Simulation summary

Calculations on Rb2MgNp2S6 (C2/m) with r²SCAN+rVV10 yield an average Bader volume per Rb atom of 28.3 Å^3, an average Bader volume per Mg atom of 6.1 Å^3, an average Bader volume per Np atom of 19.0 Å^3 and an average Bader volume per S atom of 33.2 Å^3. Calculations on C7H5Br2NO2 (P-1) with r²SCAN+rVV10 yield an average Bader volume per C atom of 9.4 Å^3, an average Bader volume per H atom of 4.2 Å^3, an average Bader volume per O atom of 15.0 Å^3, an average Bader volume per N atom of 13.3 Å^3 and an average Bader volume per Br atom of 35.2 Å^3. Calculations on monoclinic C2 N3 O1 Ti6 (No. 12) with r2SCAN yield an average Bader volume per Ti atom of 7.9 Å^3, an average Bader volume per C atom of 12.2 Å^3, an average Bader volume per O atom of 11.0 Å^3 and an average Bader volume per N atom of 11.5 Å^3. With r2SCAN, we obtain for tetragonal lanthanum cobalt silver carbide (La2CoAgC) (No. 123) an average Bader volume per La atom of 22.8 Å^3, an average Bader volume per Co atom of 18.3 Å^3, an average Bader volume per Ag atom of 29.0 Å^3 and an average Bader volume per C atom of 14.0 Å^3. Calculations on tetragonal yttrium iridium germanide (Y5Ir2Ge) (No. 140) with r2SCAN yield an average Bader volume per Y atom of 17.8 Å^3, an average Bader volume per Ir atom of 32.7 Å^3 and an average Bader volume per Ge atom of 38.2 Å^3. With r²SCAN+rVV10, we obtain for triclinic C10H16I2N4S2Zn (No. 2) an average Bader volume per N atom of 11.8 Å^3, an average Bader volume per H atom of 6.7 Å^3, an average Bader volume per Zn atom of 12.7 Å^3, an average Bader volume per C atom of 9.8 Å^3, an average Bader volume per S atom of 26.8 Å^3 and an average Bader volume per I atom of 52.5 Å^3. Calculations on orthorhombic intermetallic Sr2Ni3Sn5 (No. 72) with r2SCAN yield an average Bader volume per Sr atom of 19.0 Å^3, an average Bader volume per Ni atom of 17.9 Å^3 and an average Bader volume per Sn atom of 26.1 Å^3. With r2SCAN, we obtain for tetragonal intermetallic MgMnRh4Ga2 (No. 123) an average Bader volume per Mg atom of 4.8 Å^3, an average Bader volume per Mn atom of 9.9 Å^3, an average Bader volume per Rh atom of 18.0 Å^3 and an average Bader volume per Ga atom of 11.7 Å^3.